DFT-PBEsol predicts that MgGa2Se3Te in P1 has a transverse speed of sound in a polycrystal of 1.943 km/s and an elastic Debye temperature of 215.8 K.
DFT-PBEsol predicts that monoclinic Rb5HBr3F in Cm, no. 8 has a transverse speed of sound in a polycrystal of 1.405 km/s and an elastic Debye temperature of 144.1 K.
DFT-PBEsol predicts that orthorhombic Zn2CdMgS4 in Amm2, no. 38 has a transverse speed of sound in a polycrystal of 2.032 km/s and an elastic Debye temperature of 242.4 K.
DFT-PBEsol predicts that orthorhombic LiLaSrSSe2 in Cmcm, no. 63 has a transverse speed of sound in a polycrystal of 2.071 km/s and an elastic Debye temperature of 235.8 K.